Calculated properties

## clean Si0.5Ge0.5(100) p(2×2) with asymmetric dimers, etch step CH2F2(g) → CH2F (on 1 Ge) + F (on 1 Si) (CH2F2 breaking its C-F bond), simulation cell of 1.22 nm²
HSE06-D3(BJ)//r²SCAN+rVV10 results
remark: not checked against measurements; one random arrangement of the alloy
activation barrier relative to the adsorbed reactants: 0.47 eV
saddle-point energy relative to the separated-reactant asymptote: 0.21 eV
reverse activation barrier: 2.57 eV
overall reaction barrier, taken as the greatest climb from any state to one after it: 0.47 eV

## hydrolytic cleavage of the germanium–silicon bond of the SiGe model compound GeH2(OH)-SiH3 by H3O⁺ in aqueous acid, reactants plus 3 explicit H2O, etchant conc. 1 M, direct non-adduct route
ωB97M-V/C-PCM//B3LYP-D4 results
remark: this method missed its lab check; the change with temperature is unreliable; probably too high, as the hydronium must stay beside the bond; ωB97M-V's barriers for Ge and SiGe are far above those from measured etch rates
lg(k/s⁻¹) per bond from Eyring theory at 80 °C and c(etchant) = 1 mol/L: -20.3
lg(k/s⁻¹) per bond from Eyring theory at 160 °C and c(etchant) = 1 mol/L: -16.0

## amorphous indium gallium zinc oxide with an atomic ratio of In:Ga:Zn = 2:1:3, Zn atom (with a share of the trapped electrons; neighbours O at 2.02, 2.08 and 2.10 Å; nearest metal Zn at 2.43 Å; 1.63 Å from the defect) at an O vacancy (charge 0; the missing O was bonded to 1 In, 1 Ga and 2 Zn; nearest metals Zn at 1.6 Å, Zn at 1.6 Å, In at 2.0 Å, Ga at 2.3 Å and Zn at 3.3 Å)
LAK ΔSCF on r²SCAN geometries results
remark: not checked against measurements; a learned potential made the glass
Zn 2p binding energy relative to the average for zinc in the defect-free film: -0.02 eV

## surface-hydroxylated anatase TiO2(001) (4.7 OH_t/nm²), C atom (bonded to 3 H and C) of intact adsorbed BuNH2, areal coverage of 0.78 per square nanometer
HSE06 ΔSCF on r²SCAN+rVV10 geometries results
remark: the real surface's full reconstruction is left out; at best metastable, as a reacted form is lower
C 1s core-level binding energy (CLBE, from the surface's pre-adsorption vacuum level, aligned to one measured peak): 290.27 eV